Calculated properties

gaseous AsBr2, name: arsenic dibromide
functional: ωB97M-V//ωB97X-D3(BJ)
As 4p character of the vertically ionized orbital: 71 %
Br 4p character of the vertically ionized orbital: 28 %
root-mean-square radius of the orbital emptied on vertical ionisation: 1.8 Å

gaseous AsHMe, name: hydrido(methyl)arsenic
functional: ωB97M-V//ωB97X-D3(BJ)
As 4p character of the vertically ionized orbital: 95 %
H 1s character of the vertically ionized orbital: 4 %
root-mean-square radius of the orbital emptied on vertical ionisation: 1.6 Å

gaseous MoO2Cl2(AsH3), name: (arsine)dichlorodioxomolybdenum
functional: ωB97M-V//ωB97X-D3(BJ)
As 4p character of the vertically ionized orbital: 40 %
Cl 3p character of the vertically ionized orbital: 33 %
As 4s character of the vertically ionized orbital: 9 %
H 1s character of the vertically ionized orbital: 8 %
O 2p character of the vertically ionized orbital: 7 %
root-mean-square radius of the orbital emptied on vertical ionisation: 2.2 Å

gaseous As(OH), name: hydroxoarsenic
functional: ωB97M-V//ωB97X-D3(BJ)
As 4p character of the vertically ionized orbital: 83 %
O 2p character of the vertically ionized orbital: 15 %
root-mean-square radius of the orbital emptied on vertical ionisation: 1.5 Å

gaseous AsH(NH2), name: amidohydridoarsenic
functional: ωB97M-V//ωB97X-D3(BJ)
As 4p character of the vertically ionized orbital: 79 %
N 2p character of the vertically ionized orbital: 19 %
root-mean-square radius of the orbital emptied on vertical ionisation: 1.6 Å

gaseous AsHEt, name: ethylhydridoarsenic
functional: ωB97M-V//ωB97X-D3(BJ)
As 4p character of the vertically ionized orbital: 95 %
H 1s character of the vertically ionized orbital: 4 %
root-mean-square radius of the orbital emptied on vertical ionisation: 1.6 Å

gaseous AsFBr, name: bromofluoroarsenic
functional: ωB97M-V//ωB97X-D3(BJ)
As 4p character of the vertically ionized orbital: 76 %
Br 4p character of the vertically ionized orbital: 16 %
F 2p character of the vertically ionized orbital: 7 %
root-mean-square radius of the orbital emptied on vertical ionisation: 1.7 Å